Crystal  Space group  Method  Remark  Result
AuBiS₂  R-3m  r2SCAN+rVV10  has imaginary modes  most imaginary phonon frequency -11 cm-1; highest phonon frequency 398 cm-1
BiS₂Sc  R-3m  DFT (r2SCAN)  has imaginary modes  most imaginary phonon frequency -53 cm-1; highest phonon frequency 376 cm-1
Pb3SnTe4  Pm-3m  r2SCAN+rVV10  has imaginary modes  most imaginary phonon frequency -43 cm-1
K3IO5  P4/nmm  DFT (r2SCAN)  has imaginary modes  most imaginary phonon frequency -71 cm-1; highest phonon frequency 845 cm-1; highest longitudinal phonon frequency at gamma 845 cm-1